When a Ga atom (bonded to 4 O; 3.20 Å from the defect) at interstitial H (charge -1; as H on metal; nearest metals Zn at 1.7 Å, In at 1.9 Å, Zn at 2.6 Å, Ga at 2.8 Å and Ga at 3.0 Å) in a-InGaZnO₄ obtained at a quenching rate of 270 K ps⁻¹ is calculated with DFT-r2SCAN (remark: not checked against measurements; a learned potential made the glass; usually not the lowest form at this charge; without the cell's charged background, about 0.2 eV higher per unit of positive charge; with the core hole its sign may differ), the initial-state gallium 1s core-electron binding energy minus its mean value in the film without defects is -0.03 eV and the initial-state chemical shift of the Ga 1s XPS binding energy from the same atom's defect-free value is -0.26 eV.